Simulation summary

| compound | method | remark | zero-frequency dielectric constant |
|---|---|---|---|
| Si$_{0.38}$B$_{0.37}$Na$_{0.25}$O$_{1.44}$ glass | r²SCAN | a learned potential made the glass | 4.91 |
| amorphous Hf90La5Ta5 oxide | r²SCAN | a learned potential made the glass | 18.1 |
| silicon boron oxynitride glass (Si$_{0.9}$B$_{0.1}$O$_{1.254}$N$_{0.464}$) | r²SCAN | a learned potential made the glass | 4.43 |
| tin zinc oxide glass (Zn/(Sn+Zn) = 0.2) | r²SCAN | a learned potential made the glass | 14.4 |
| amorphous N50Si40H10 at 2.869 g/cm³ | r²SCAN | a learned potential made the glass | 7.52 |
| Hf$_{0.5}$Zr$_{0.26}$Nb$_{0.24}$O$_{2.12}$ glass | r²SCAN | a learned potential made the glass | 21.1 |
| silicon magnesium oxynitride glass (Si$_{0.9}$Mg$_{0.1}$O$_{1.502}$N$_{0.265}$) | r²SCAN | a learned potential made the glass | 4.85 |
| amorphous Al70Ti18Zr12 oxide | r²SCAN | a learned potential made the glass | 13.9 |
| Ge$_{0.36}$Se$_{0.32}$Te$_{0.32}$ glass | r²SCAN | a learned potential made the glass | 15.4 |
| Si$_{0.87}$P$_{0.13}$O$_{x}$ glass | r²SCAN | a learned potential made the glass | 3.94 |
| Si$_{0.69}$Y$_{0.17}$P$_{0.14}$O$_{1.98}$ glass | r²SCAN | a learned potential made the glass | 5.61 |
| amorphous Ga25Si25S50 | r²SCAN | a learned potential made the glass | 10.6 |
| S$_{0.39}$Te$_{0.35}$Ge$_{0.26}$ glass | r²SCAN | a learned potential made the glass | 11.9 |
| amorphous H50C25Si15O10 at 1.944 g/cm³ | r²SCAN | a learned potential made the glass | 4.44 |
| Ti$_{0.67}$W$_{0.24}$Si$_{0.09}$O$_{2.24}$ glass | r²SCAN | a learned potential made the glass | 19.8 |
| amorphous B40Si26Al20Mg14 oxide | r²SCAN | a learned potential made the glass | 5.43 |